The (110) surface of rock-salt LiCl in Fm-3m (7.2 Å film) was studied in HSE06 hybrid DFT, where its calculated band gap equals 6.27 eV. In the lab, bulk LiCl (rock-salt, Fm-3m) shows a band gap of 9.5 eV (approximate).
Within PET-OMAD-S+D3(BJ) (machine-learned potential), Cl2 N2 Ti1 Zr1 in P2/m is found to have a cell volume per atom of 15.2 Å³/atom.
Within DFT (PBEsol), Fe1 Li2 P2 S6 in P312 is found to have a largest local spin magnetic moment μ_spin of 3.295 μB.
A sheet of 3R-MoSe2 in R3m (1 layer) was studied in DFT-LDA, where its electron affinity equals 3.94 eV.
Neutral S on the P site in manganese thiophosphate in C2/m (30 atoms per supercell, pure elements as reference) was studied in DFT-LDA (remark: doubtful: it includes the strain energy of another functional's geometry), where its defect formation energy equals 1.77 eV.
A (001) slab of P1 V1 Zr1 in Pnma (11.7 Å thin film) was studied in DFT (PBE), where its density of states within about 0.2 eV of the Fermi energy equals 0.743 states/eV per atom.
Within r2SCAN meta-GGA, alpha-Ta2C in P-3m1 is found to have a density of states within about 0.2 eV of the Fermi energy of 0.226 states/eV per atom.
C substituting for N (site 1 of 6) in HfZrN2 in Pm (1 in 12) was studied in MACE-MPA-0 (machine-learned potential), where its substitution energy E_sub equals 1.22 eV.
A two-dimensional crystal of Sb2 Se1 Te2 was studied in DFT (PBEsol) (remark: doubtful), where its E_vac − E_VBM equals 5.07 eV.
Within DFT (PBE), C substituting for N in willemite-II Si3N4 in I-43d (1 in 16) is found to have a substitution energy E_sub of 2.97 eV.
Al1 In1 P1 Sb1 in P3m1 was studied in DFT (PBEsol), where its lowest optical-branch frequency at the BZ center (negative for an imaginary mode) equals 45.52 1/cm.
The (110) surface of rock-salt TiN in Fm-3m (8.9 Å film) was studied in DFT (PBEsol), where its surface energy γ equals 2.93 J m-2.
InGa2As3 in P3m1 was studied in PET-MAD-S 1.6 (machine-learned potential), where its cell volume per atom equals 24.7 Å³/atom.
A (100) slab of N-melilite La₂Si₃N₄O₃ (3.9 Å thin film) was studied in DFT (PBEsol), where its surface energy γ equals 1.62 J m-2.
A (001) slab of Fe1 Pd1 Si2 in P2₁ (14.0 Å thin film) was studied in DFT (PBE) (remark: doubtful), where its E_vac − EF equals 4.62 eV.
alpha-titanium(III) bromide was studied in DFT-LDA, where its density of states within about 0.2 eV of the Fermi energy equals 0.717 states/eV per atom, its spin polarisation near the Fermi level equals 99.76 % and its largest local spin magnetic moment μ_spin equals 1.056 μB.